Simulation summary

HISS predicts that an O vacancy with added Cl near the interface of amorphous Al2O3 on bixbyite In2O3(001) (1.9 Å into the amorphous Al2O3 from interface 1) (remark: one site in one model; includes a wider rearrangement of the stack; a lower structure may be missing; not checked against measurements) has an energy released on capturing an isolated chlorine atom from vacuum (EF − EV = 0 in bixbyite In2O3) of -1.45 eV, a binding energy relative to an isolated Cl atom with the Fermi level at midgap of bixbyite In2O3 (positive = bound) of 0.33 eV and a binding energy relative to an isolated Cl atom with the Fermi level at the conduction band minimum of bixbyite In2O3 (positive = bound) of 2.10 eV. HISS gives an O vacancy with added Cl near the interface of amorphous SiO2 on amorphous InGaZnO4 (2.2 Å into the amorphous InGaZnO4 from interface 1) (remark: one site in one model; a lower structure may be missing; not checked against measurements) an energy gain on capture of a free Cl atom (positive if bound), Fermi level at the a-InGaZnO4 valence band maximum of 0.68 eV and a binding energy of Cl relative to a free Cl atom (positive if bound), Fermi level at midgap of amorphous InGaZnO4 of 2.46 eV.